* ScNiRhAu in Pmmm: r2SCAN meta-GGA Fermi-level density of states g(EF) in the presence of SOC 0.73 per eV per atom
* TlMnFeS₃ in P1̄, triclinic: r2SCAN meta-GGA Fermi-level density of states g(EF) in the presence of SOC 0.35 per eV per atom
* SbAs₃ in R3̄m, rhombohedral: r2SCAN+rVV10 Fermi-level density of states g(EF) in the presence of SOC 0.11 per eV per atom
* SrIr₂Al₅ in Immm, orthorhombic: r2SCAN meta-GGA Fermi-level density of states g(EF) in the presence of SOC 0.41 per eV per atom